Q: What does r²SCAN give for a (0001) slab of Co₃PtNi₃ (P6₃/m) (8.2 Å thick film)?
A: The work function is 4.97 eV.

Task: estimate the r2SCAN+SOC result for a (110) slab of ordered Hf₀.₈Zr₀.₂C (I4/m) (15.5 Å thick film).
Answer: work function 3.82 eV

Task: estimate the HISS result for a (101) slab of MoSi2-type Au₂Al (I4/mmm) (6.2 Å thick film).
Answer: work function 4.57 eV

Task: estimate the GGA-PBEsol result for a (100) slab of Nb₂Fe (I4/mcm) (6.0 Å thick film).
Answer: work function 3.47 eV

Q: What does HSE12 give for a slab model of the (010) surface of PtPd₄Bi (about 8 Å thick, orientation given in the ordered crystal's axes, with nickel in place of the outermost palladium) (remark: doubtful)?
A: The work function is 4.05 eV.

Task: estimate the GGA-PBEsol result for a (110) slab of Fe₂PtAu (P4/mmm) (7.6 Å thick film).
Answer: work function 5.01 eV

Task: estimate the r2SCAN+SOC result for a (112̄0) slab of TiTa₂NbMo₄ (R3̄m) (11.3 Å thick film).
Answer: work function 4.63 eV

Task: estimate the MS-B86bl result for a (112̄0) slab of SrAuAs (P6̄m2) (6.6 Å thick film).
Answer: work function 3.40 eV